gaseous MoO2(NH2)(iPr-amd), name: amido(N,N'-diisopropylacetamidinato)dioxomolybdenum / ωB97X-D3(BJ) / largest angle subtended at Mo by N and O 122 ° / O–Mo–O angle 113 °